When an S-containing As vacancy near the interface of Al2O3 on an As-terminated In0.5Ga0.5As(001) surface (1.1 Å into the In0.5Ga0.5As from interface 1, the upper As-terminated (001) face of In0.5Ga0.5As against Al2O3) is calculated with HSE06 (remark: one site in one model; shallow levels aren't counted), the stable charge across the gap of In0.5Ga0.5As is 1 e.